When Li2TaNbO4 [Pmma] is calculated with r2SCAN+rVV10, the volume is 9.6 Å3/atom.